Crystal	Symmetry	Case	Functional	Specific surface energy [J m⁻²]
Pt5Ge2	P4/mmm	(102) surface	r2SCAN meta-GGA	1.3
Mn5Ga	C2/m, #12	(10-1) surface plane	r2SCAN meta-GGA	1.6
gamma-Ni31Si12	-	(0001) surface plane, NM calculation	r2SCAN meta-GGA	2.1
LiGe3AsTe5	Cm	(010) surface	r²SCAN+rVV10	0.5